First-principles data

Zn replacing one Sn atom in isolated 1L puckered SnS; r2SCAN+rVV10 + SOC (remark: depends on the cell's size; one charge is never the lowest in HSE06 (negative U); an unsure charge correction; such values missed their lab check); (2+/+) CTL above the VBM -0.10 eV; (2+/+) CTL below the CBM 1.89 eV; ε(+2/+1) vs. vacuum -5.06 eV
beta-Si3N4 in P63/m, Ti on Si's site, net spin 1 μB at charge -1 and 2 μB at charge -2; HISS (remark: this method missed its lab check); (−/2−) CTL above the VBM 5.88 eV; (−/2−) CTL below the CBM 0.74 eV
wurtzite GaN in P6₃mc, platinum substituting for gallium (Pt_Ga), spin state with total moment 2 μB for defect charge -1 and 1 μB for defect charge -2; r²SCAN (remark: one charge would lose its carrier to a band; this method missed its lab check); (−/2−) CTL above the VBM 2.54 eV; (−/2−) CTL below the CBM -0.17 eV
zinc-blende GaP in F4̄3m, titanium substituting for gallium (Ti_Ga), ground-state structure at each charge state q; DD-r2SCAN (remark: not checked against measurements); (0/−) CTL above the VBM 1.52 eV; linear pressure coefficient of ε(0/-1) − E_VBM 6 meV/GPa; ∂(E_CBM − ε(0/-1))/∂P -23 meV/GPa [measured: GaP (F-43m): defect level below the conduction band = 0.5 eV (for Ti, acceptor)]
substrate-free 1L-GaSe with one adsorbed Se atom; HSE (remark: the defect holds the carrier little better than the perfect sheet does; such values missed their lab check); (2+/+) CTL above the VBM -0.39 eV; (2+/+) CTL below the CBM 3.24 eV; ε(+2/+1) vs. vacuum -6.70 eV
CO substituting for Se in freestanding single-layer InSe; r2SCAN+rVV10 (remark: such values missed their lab check); (2+/+) CTL above the VBM -0.38 eV; (2+/+) CTL below the CBM 2.45 eV; ε(+2/+1) vs. vacuum -6.65 eV
monoclinic HfO2 in P21/c, vacancy of O next to a vacancy of O, in its lowest form at each charge; DD-r2SCAN (remark: the pair may not be bound; its two charges lie on unlike sites or axes; not checked against measurements); (4+/3+) CTL above the VBM 3.49 eV; linear pressure coefficient of ε(+4/+3) − E_VBM -38 meV/GPa; ∂(E_CBM − ε(+4/+3))/∂P 45 meV/GPa
3C-SiC in F4̄3m, cobalt substituting for silicon (Co_Si); DD-RSH-CAM (remark: less sure for a partly filled d or f shell; this method missed its lab check); (−/2−) CTL above the VBM 1.96 eV; (−/2−) CTL below the CBM 0.49 eV